Computed values

PBE+D3(BJ) run on Ga2SeS (P3m1), sheet, 3 layers finished: calculated band gap = 1.54 eV
PBE0@PBE run on Au₃PS₃ (R3c) finished: calculated band gap = 3.04 eV
DFT-HSE06 run on GeSb2Se4 (R3m), sheet, 1 layer finished: calculated band gap = 0.30 eV
PBE+D3 run on MgZnO₂ (R3̄m), (112̄0) surface plane, 6.0 Å slab finished: calculated band gap = 0.91 eV; vs experimental value: Mg0.5Zn0.5O (alloy): band gap 4.5 eV (film)